{"formula": "Cd-doped layered hexagonal ZnS (33.3% of cation sites, layers held flat)", "case": "unstressed, disorder represented by a single Zn₃₂Cd₁₆S₄₈ quasirandom cell", "xc": "LDA", "remark": "not checked against measurements", "energy above the wurtzite phase [meV per formula unit]": 303.1}